bare θ-TaN(0001), ending in Ta, ordered monolayer of the thiol C6H6S (R-SH → RS* + ½ H2, R = phenyl), 3.84 molecules per nm², 2 per cell; r2SCAN+rVV10 on rev-vdW-DF2 geometries (remark: not checked against measurements); work function of the uncoated surface: 5.24 eV
Al$_{3}$Sc [Pm$\bar{3}$m], isolated 0.71 nm thick (111) slab, slab of 3 atomic layers, ordered H adlayer (3.5 atoms/nm²) on the top surface, 300 K, transport along [1$\bar{2}$1]; RPBE on rescaled r2SCAN geometries (remark: not checked against measurements; for the clean film: very sensitive to the Fermi level); ratio to the clean film's ballistic conductance (along the same crystal direction): 1.22
polar orthorhombic HfO$_{2}$ [Pca2$_{1}$], Zr–Ti complex (ZrHf–TiHf), charge -1, spin 1/2, about C1 symmetry, nucleus: O with 2 Hf at 2.01 to 2.10 Å and 1 Ti at 2.11 Å, 2.11 Å from the atom with the most spin; PBEsol on HSE06 geometries (remark: the electron may be partly the host's own); isotropic ¹⁷O hyperfine coupling a: 3.92 MHz; axial ¹⁷O hyperfine coupling b (A∥ = a + 2b): -1.23 MHz; quadrupole coupling eQVzz/h of ¹⁷O: 1.55 MHz; net spin on the atom (in its Voronoi cell): 0.011 electrons
the reaction Si3H8* → SiH3SiH2* + SiH3* on Ru/Si-terminated CsCl-type RuSi(110) precovered with 3.1 PF3 per nm², 0.97 nm² cell; harmonic transition-state theory on optB88-vdW//rev-vdW-DF2 (remark: the same calculation in rev-vdW-DF2 missed its lab check on clean surfaces' barriers; the saddle has no imaginary mode on a rigid slab; the barrier may be too low, as DFT didn't follow the whole path); log10 of the reaction probability per collision from the gas (300 °C, if the layer doesn't block it): 0.0
Mo [Im-3m], randomly placed Pd atoms on Mo sites, 3.0 per 100 lattice sites; LDA on PBEsol geometries; density of states at the Fermi level: 0.63 states/(eV atom)
Rh(100) surface carrying 10.5 adsorbed hydrogen atoms per nm², with no termination before adsorption, A = 1.15 nm² per surface cell; r2SCAN+rVV10 (remark: from a provisional projection; its electronic state is in doubt; r2SCAN+rVV10's magnetism here may be an artefact); mean H-Rh ICOHP (added H bonded to 2 Rh): -2.17 eV; mean H-Rh bond order ICOBI (added H bonded to 2 Rh): 0.34
amorphous In-Zn oxide (In:Zn = 1:1), O atom (bonded to 1 In and 3 Zn; 2.99 Å from the defect) at an O vacancy holding one H (charge +1; as H on metal; the missing O was bonded to 1 In and 2 Zn; nearest metals Zn at 1.7 Å, Zn at 1.9 Å, In at 2.2 Å, Zn at 3.3 Å and Zn at 3.5 Å); r2SCAN (remark: such values missed their lab check; a learned potential made the glass); quadrupole coupling C_Q of ¹⁷O: -2.19 MHz; field-gradient asymmetry η: 0.50
clean Ru(0001), band of the Ru-C stretch of CH bonded to two C and Ru (one mode per cell) at the reacting site after the step RuCp2 → C10H9Ru* + H* (RuCp2 dissociates at a C-H bond of a ring), A$_{cell}$ = 1.0 nm²; r2SCAN+rVV10 (remark: such values missed their lab check in r2SCAN+rVV10; the product may have lower forms); harmonic wavenumber: 369 cm-1; harmonic wavenumber with D in place of H: 354 cm-1